Simulation summary

TiCa₂SiO₆ (No. 123), uniaxial strain ∥ [110]: +1%, transverse dimensions constant; PBE (remark: doubtful); hole mass (harmonic mean over directions) 1.091 m_e
Sn₂HfGeO₈ (No. 44); PBEsol; hole mass (harmonic mean over directions) 1.572 m_e
cassiterite (SnO₂); rSCAN; hole mass (harmonic mean over directions) 1.462 m_e
LaYAl2O6 (P3m1); WC (remark: doubtful); hole mass (harmonic mean over directions) 1.696 m_e
InSc₂N₃ (No. 164), under uniaxial strain of -2% in the [0001] direction; PBE (remark: doubtful); hole mass (harmonic mean over directions) 0.557 m_e
HfSr₂GeO₆ (No. 225); PBEsol (remark: doubtful); hole mass (harmonic mean over directions) 1.121 m_e
PdP₂ (No. 15), under biaxial strain of +0.5% in the (001) plane; PBEsol; hole mass (harmonic mean over directions) 0.840 m_e; energy relative to the unstrained cell 0.528 meV/atom; mean in-plane stress, positive in tension 1.062 GPa
PtSnSe₄, freestanding sheet; PBE; hole mass (harmonic mean over directions) 0.436 m_e; mean in-plane Young's modulus of the sheet 64.08 N/m
Pb₂OS (No. 115); GLLB-SC; hole mass (harmonic mean over directions) 0.746 m_e
GeSi2O6 (C2), +3% biaxial strain in the (001) plane, other dimensions held; PBEsol (remark: doubtful); hole mass (harmonic mean over directions) 3.528 m_e
GaAs (No. 216), in the GaP lattice; TASK; hole mass (harmonic mean over directions) 0.187 m_e; vs experiment: unstrained GaAs (F-43m): hole mass = 0.5 m_e (averaged)
corundum-type Ga₂O₃, under uniaxial strain of +2% in the [0001] direction; AM05; hole mass (harmonic mean over directions) 1.296 m_e